First-principles data

Q: What does MS2 give for Y₃RhAl₃Ge₂ (yttrium rhodium aluminum germanide) [P-62m]?
A: The formation enthalpy is -0.93 eV atom⁻¹.

Task: estimate the DFT (PBEsol) result for In₂AlP₂Sb [P3m1].
Answer: theoretical electronic band gap 0.18 eV

Task: estimate the HSE06 hybrid DFT result for BaScSiF [P4/nmm] (+1.5% biaxial strain in the (100) plane, other dimensions held) (remark: without LO-TO splitting).
Answer: highest Γ-point phonon frequency 313 cm⁻¹

Q: What does PET-OMAD-S (machine-learned potential) give for Ca₂PI [R-3m] (remark: without LO-TO splitting)?
A: The highest Γ-point phonon frequency is 252 cm⁻¹.